When O in the asymmetric 52.2° Σ75 GB with boundary planes (3 $\bar{4}$ 0) and (2 $\bar{1}$1 10) in CsCl-structure RuAl (energetically lowest configuration sampled, 4.5 solute atoms per square nanometre) is calculated with r2SCAN (remark: the solute changed the boundary's structure; a lower structure may exist; without spin, though a magnetic state lies lower), the shortest O-Al distance is 1.76 Å, the mean Bader charge of the O solute atoms is -1.74 e and the mean Voronoi volume of the O solute atoms is 12.0 Å³.